Calculated properties

diamond-cubic germanium, substitutional Y, at the measured lattice, charge 0, spin 1/2, about C3v symmetry, nucleus: Ge with 3 Ge at 2.41 to 2.61 Å and 1 Y at 2.69 Å, 3.51 Å from the atom with the most spin, mean of 3 alike by hybrid DFT (HSE06) (remark: this charge is never the stable one; probably depends on the cell's size; sensitive to the k-mesh; the isotropic part lacks core polarization) → principal HFCC A(⁷³Ge), smallest in magnitude -18.6 MHz, intermediate-magnitude principal value of the ⁷³Ge hyperfine tensor -19.1 MHz, ⁷³Ge principal hyperfine coupling constant (largest in magnitude) -27.9 MHz